Calculated properties

Task: estimate the r²SCAN+rVV10 result for the ligand transfer O* + SOCl2 → O-SOCl* + Cl*, which hands Cl to a top Cu atom (originally bonded to 1 O) on bare Cu2O(111) (1.24 nm² cell) (remark: the saddle covers only a later part of the step; the saddle may be that of another motion).
Answer: Cl-Cu distance at the transition state (a bond that the reaction forms) 2.09 Å, S-O distance at the transition state (a bond that the reaction forms) 2.04 Å, S-Cl distance at the transition state (a bond that the reaction breaks) 3.96 Å and lower bound on the transition state's imaginary frequency 282 cm-1